compound	symmetry	system	method	remark	result
wurtzite ZnO with Mg on 25% of the cation sites	-	stress-free, one quasi-random Zn36Mg12O48 cell, uniform polarization reversal through the layered hexagonal structure	LDA	-	spontaneous polarization P$_{s}$ (half the switched charge along c) 85.9 μC/cm2
bare ruthenium(0001)	-	reaction RuCp2 → C10H9Ru* + H* (by C-H scission; RuCp2 = bis(cyclopentadienyl)ruthenium) at a full inhibitor layer of butylphosphonic acid (bound by BuPO3H2 → PC4H10O3* + ½ H2; 5.7 per nm²), surface cell area 1.57 nm², p = 10 Pa	transition-state theory on rev-vdW-DF2//r2SCAN+rVV10	not checked against measurements; a structure isn't fully relaxed; an inhibitor lifts off the surface, over an unknown barrier; from a constrained structure, not a true saddle; includes a rearrangement of the surface; the inhibitors move aside, over an unknown barrier; the reference layer relaxed to a lower form; with estimated vibrations	k$_{B}$ T² d ln k/dT for the reaction from the adsorbed state at 250 °C 4.90 eV; log10(k/s⁻¹) from the adsorbed state at 250 °C -35.1; log10 of the probability of reaction per gas-surface collision at 250 °C -46.7
bare TiN(100)	-	tetrakis(dimethylamido)molybdenum adsorbed on a full inhibitor layer of butanethiol (bound by BuSH → C4H9S* + ½ H2; 5.6 per nm²), less one molecule per cell,, 1.78 nm² cell, gas at 10 Pa	transition-state theory on rev-vdW-DF2//r2SCAN+rVV10	not checked against measurements; its electronic state is in doubt; the reference layer relaxed to a lower form; with estimated vibrations	log10 θ$_{eq}$ of the intact molecule at 250 °C, neglecting reactions -9.2
bare tungsten(110)	-	reaction Mo(MeCp)(CO)2(NO) → O* + C8H7MoNO2* (Mo(MeCp)(CO)2(NO) = dicarbonyl(methylcyclopentadienyl)(nitrosyl)molybdenum) at a full inhibitor layer of bis(dimethylamino)dimethylsilane (bound by SiMe2(NMe2)2 → SiC4H12N* + C2H6N*; 1.3 per nm²), less one molecule per cell,, simulation cell cross-section 1.48 nm²	r2SCAN+rVV10	not checked against measurements	final-state energy with products adsorbed, relative to reactants at infinite separation -10.98 eV
(001) slab in vacuum with 4 cation layers cleaved from bulk θ-Al$_{2}$O$_{3}$ (space group C2/m)	-	indexed with a = 11.8 Å, b = 2.9 Å, c = 5.6 Å, no adsorbates	PBEsol on r2SCAN+rVV10 geometries	not checked against measurements	energy of the crystal that it was cut from relative to the bulk α (corundum, R-3c) phase 94.7 meV per cation
gas-phase negative ion formation via e⁻ + IrH(PF$_{3}$) → Ir(PF$_{3}$)⁻ + H	-	-	B2GP-PLYP-D3(BJ)//ωB97X-D3(BJ)	not checked against measurements; a ground state's spin is unsure	0 K thermochemical threshold energy 1.27 eV
gas-phase dissociative ionization e⁻ + BCl3(thf) → BCl3 + THF⁺ + 2 e⁻	-	thf: tetrahydrofuran	r2SCAN-D4//ωB97X-D3(BJ)	not checked against measurements	0 K thermochemical threshold energy 9.61 eV
gas-phase dissociative ionization e⁻ + TiCp(NH2)3 → TiCp(NH2)2⁺ + NH2 + 2 e⁻	-	-	B2GP-PLYP-D3(BJ)//ωB97X-D3(BJ)	not checked against measurements	0 K thermochemical threshold energy 9.36 eV
gas-phase formation of Al(CH$_{3}$O)(CH$_{3}$)Cl and CH$_{4}$ from Al(CH$_{3}$)$_{2}$Cl and CH$_{3}$OH by protonolysis	-	-	transition-state theory with Eckart tunneling on PW6B95-D3(BJ)//ωB97X-D3(BJ)	the same calculation in ωB97M-V missed its lab check on rates; overstated, as the saddle lies below the reactants	log₁₀ of the rate coefficient in cm³ molecule⁻¹ s⁻¹ at 100 °C in the high-pressure limit -12.1; log₁₀ of the rate coefficient in cm³ molecule⁻¹ s⁻¹ at 200 °C in the high-pressure limit -12.6; log₁₀ of the rate coefficient in cm³ molecule⁻¹ s⁻¹ at 300 °C in the high-pressure limit -12.8; log₁₀ of the rate coefficient in cm³ molecule⁻¹ s⁻¹ at 400 °C in the high-pressure limit -13.0
aqueous half-reaction [SnF4(OH)2]²⁻ + 2 H⁺ + 2 e⁻ ⇌ [SnF4]²⁻ + 2 H2O	-	-	LC-ωPBE-D3(BJ)/SMD//B3LYP-D4 with no outer waters	the same calculation in ωB97M-V/SMD missed its lab check; the method's mean absolute error on like measurements is 0.44 V	standard redox potential (vs. SHE) -0.15 V
AlN(10-10) terminated by Al–NH$_{2}$ and N–H groups (one per surface Al and N, respectively)	-	reaction N-AlMeCl* + NH2 → N-AlCl(CH2)* + NH3 (hydrogen abstraction by a radical; following N-H* + AlMe2Cl → N-AlMeCl* + CH4; the grafted Al is bonded to one N and one NH2 of the surface), slab area 0.93 nm² per cell	HSE06-D3(BJ)//r2SCAN+rVV10	-	calculated pre-reaction bandgap of the thin slab with surface states included 4.94 eV; vacuum-aligned highest occupied eigenvalue of the initial slab -6.44 eV; slab LUMO energy relative to vacuum before the reaction step -1.50 eV; calculated energy gap of the thin slab including surface states at the reaction's saddle point 3.09 eV; calculated post-reaction bandgap of the thin slab with surface states included and any volatile product desorbed 3.62 eV; vacuum-referenced highest occupied level of the reacted slab once any volatile product has desorbed -6.27 eV
Pt(OH)$_{2}$ + O⁺ dissociation channel of isolated PtO(OH)$_{2}$⁺	-	-	ωB97M-V//ωB97X-D3(BJ)	not checked against measurements; a ground state's spin is unsure	reaction energy for dissociation at 0 K 7.14 eV
an isolated pair of neutral Ti and Nb atoms	-	lowest electronic state found, head-on collision, by centre-of-mass energy	scalar-relativistic r2SCAN	not checked against measurements	r$_{min}$ at 1000 eV 0.576 Å; r$_{min}$ at 3000 eV 0.3963 Å
unsupported 2-cation-layer HfO$_{2}$ (001) slab cleaved from the tetragonal P42/nmc phase	-	indices in the a, b, c = 3.6, 3.6, 5.2 Å setting, adsorbate-free, no symmetry breaking allowed	r2SCAN+rVV10	not checked against measurements; keeps its phase only while its symmetry is held	cation-plane spacing d(1–2), numbered from the outermost plane, mean of top and bottom 2.645 Å
amorphous InGaZnO$_{4}$ (a-InGaZnO$_{4}$)	-	O atom (neighbours Ga at 1.89 Å (which has 5 O), Zn at 2.11 Å (4 O), In at 2.18 Å (6 O), In at 2.20 Å (6 O)), defect-free, melt-quenched sample 4	r²SCAN	not checked against measurements; a learned potential made the glass	O 1s binding energy shift in the initial-state approximation, relative to the O mean in the pristine film -0.32 eV
adlayer of Cp on Mo/N-terminated β-Mo2N(001)	-	cell cross-section 1.08 nm^2	rev-vdW-DF2	not checked against measurements; a forced packing, past saturation; the program warned about an electronic state	adlayer formation energy per adsorbate at 5.6/nm², with gaseous CH$_{4}$ and H$_{2}$ as reference states 5.41 eV
Pca2_1 ZrO$_{2}$ (001) slab in vacuum (6 cation layers)	-	polar axis along c, N-for-O substitution on the positive face and H⁺ adsorption on the negative face, 1 of each per 27 Å² cell	r2SCAN+rVV10	not checked against measurements; sensitive to the arrangement of H; the k-mesh can miss a band edge	ionisation energy E$_{I}$ on the P+ side 7.46 eV; ionization energy of the negative polar surface 6.12 eV; EA (positive polar face) 4.09 eV; electron affinity (negative polarization face) 2.75 eV; calculated band gap (counting any surface states) 3.37 eV
a-HfO$_{2}$/ML-MoS$_{2}$	-	O atom (bonded to 1 O at 1.46 Å and 2 Hf at 2.17 to 2.18 Å; 0.0 Å from the defect's centre; 1.8 Å into the amorphous HfO2 from the interface) at an O dangling bond (backed by two Hf) (charge +1; 1.8 Å into the amorphous HfO2 from the interface) in a stack	HSE06 on HSE06+D3(BJ) geometries	one small model of the interface	O IAO charge (ground state) -0.43 e
HfSi	#62	(001) surface plane, outer planes as cut: Si/Hf/Hf/Si at depths of 0.0/0.1/1.4/1.5 Å, axes: 6.9 × 3.8 × 5.2 Å	RPBE//rev-vdW-DF2	not checked against measurements	surface energy γ 2.13 J/m^2
perovskite BaTiO3	-	(110) film at -2% biaxial strain, space group Amm2	r2SCAN+rVV10	not checked against measurements	VBM O fraction 0.99; normalised weight w_Ti at the conduction band edge 0.93; normalised weight w_O at the conduction band edge 0.06
TaCl$_{5}$(PH$_{3}$)⁻(g) → TaCl$_{4}$(PH$_{3}$)(g) + Cl⁻(g)	-	-	ωB97M-V//ωB97X-D3(BJ)	not checked against measurements	reaction energy for dissociation at 0 K 2.52 eV
splitting of an adsorbed H$_{2}$ molecule into 2 H adatoms on F-precovered Ir(111), F coverage 13.6 nm⁻²	-	cell cross-section 1.03 nm^2	RPBE//rev-vdW-DF2	it binds differently on the clean surface; the clean surface's value is doubtful	ΔE$_{a}$,app (covered − clean), with gas-phase reference states -0.32 eV
CH2CHCC adsorbed on Si-terminated PtSi(011) (axes b < a < c)	-	-	rev-vdW-DF2	the surface itself rearranges	shortest C–Si bond length between adsorbate and surface 1.84 Å; longest intra-adsorbate C-C bond length 1.56 Å; d(C–H) in the adsorbate 1.10 Å
α-quartz SiO$_{2}$	-	beryllium-on-silicon substitution (BeSi), spin magnetic moments of 1 and 0 μB in charge states -1 and -2, respectively	HSE	such values missed their lab check	lattice relaxation energy in charge state -1, starting from the relaxed structure of charge state -2 0.94 eV; Huang–Rhys factor in charge state -1, starting from the geometry of charge state -2 24; effective harmonic phonon energy of the q = -1 potential energy curve in the -1/-2 configuration coordinate diagram 28 meV; lattice relaxation energy in charge state -2, starting from the relaxed structure of charge state -1 1.62 eV; Huang–Rhys factor in charge state -2, starting from the geometry of charge state -1 44; effective harmonic phonon energy of the q = -2 potential energy curve in the -1/-2 configuration coordinate diagram 31 meV